First-principles data

## Ac4Ti3O12 in I4/mmm
DFT (r2SCAN) results
computed band-gap energy: 1.4 eV

## NaSrSnSe in F-43m
hybrid DFT (HSE06) results
computed band-gap energy: 1.0 eV